* V$_{2}$SiO$_{4}$ (space group Imma): r²SCAN net magnetization 0.00 μ_B/atom
* Fe$_{6}$CSb$_{2}$ (space group P$\bar{3}$m1): r²SCAN net magnetization 0.00 μ_B/atom
* LaGaWO6 (space group P-31c): r²SCAN net magnetization 0.00 μ_B/atom
* CaPd$_{5}$C$_{3}$ (space group P$\bar{3}$): r²SCAN (remark: the magnetic order is undecided) net magnetization 0.04 μ_B/atom
* Sc$_{2}$Mn$_{3}$Ru (space group P6$_{3}$/mmc): r²SCAN (remark: the magnetic order is undecided) net magnetization 0.00 μ_B/atom
* FeAlGe$_{2}$ (space group Cmmm): r²SCAN net magnetization 0.00 μ_B/atom
* Zn$_{2}$CoF$_{6}$ (space group Pbcn): r2SCAN+U (remark: the magnetic order is undecided) net magnetization 0.33 μ_B/atom
* tetragonal BaTiO$_{3}$ (space group P4mm): r²SCAN net magnetization 0.00 μ_B/atom
* La$_{2}$W$_{2}$O$_{9}$ (space group P$\bar{1}$): r2SCAN+rVV10 net magnetization 0.00 μ_B/atom
* AgHf$_{2}$O$_{3}$(BO$_{3}$) (space group Pbca): r²SCAN net magnetization 0.00 μ_B/atom
* Sr$_{4}$NiO$_{5}$ (space group P4/m): r2SCAN+U net magnetization 0.00 μ_B/atom
* MgGe$_{2}$Bi$_{2}$ (space group C2/m): r2SCAN+rVV10 net magnetization 0.00 μ_B/atom
* HfV$_{4}$O$_{6}$ (space group C2/m): r2SCAN+U net magnetization 0.00 μ_B/atom
* Mg$_{5}$B$_{2}$ (space group C2/c): r²SCAN net magnetization 0.00 μ_B/atom
* AlVN$_{2}$ (space group P6$_{3}$/mmc): r²SCAN net magnetization 0.00 μ_B/atom
* PtSnO (space group P2$_{1}$/c): r2SCAN+rVV10 net magnetization 0.00 μ_B/atom